Computed values

monoclinic BaCaBiF7 (P21/c)
functional: r²SCAN+rVV10
E_form: -3.6 eV atom⁻¹

antipovite (Cu5O2(PO4)2)
functional: r²SCAN+U+rVV10
E_form: -1.5 eV atom⁻¹

orthorhombic MgMnN2 (Pnma)
functional: DFT (r2SCAN)
E_form: -0.6 eV atom⁻¹

KReO4 (P21/c)
functional: r²SCAN+rVV10
E_form: -2.0 eV atom⁻¹
expt.: KReO4 (I41/a): formation enthalpy = -1104 kJ/mol (298.15 K)

trigonal MgBeO2 (P3121)
functional: DFT (r2SCAN)
E_form: -2.8 eV atom⁻¹

SrCaCuGe3 (Fmmm)
functional: DFT (r2SCAN)
E_form: -0.6 eV atom⁻¹

CaNi3Zn2 (P6/mmm)
functional: DFT (r2SCAN)
E_form: -0.3 eV atom⁻¹

triclinic Bi2S6O21 (P-1)
functional: r²SCAN+rVV10
E_form: -1.4 eV atom⁻¹

CaPb3Te4 (Cmmm)
functional: r²SCAN+rVV10
E_form: -0.8 eV atom⁻¹

monoclinic Ti3MoB4 (Pm)
functional: DFT (r2SCAN)
E_form: -0.9 eV atom⁻¹

orthorhombic ThCoGa4 (Cmcm)
functional: DFT (r2SCAN)
E_form: -0.5 eV atom⁻¹

orthorhombic YMnB4 (Pbam)
functional: DFT (r2SCAN)
E_form: -0.7 eV atom⁻¹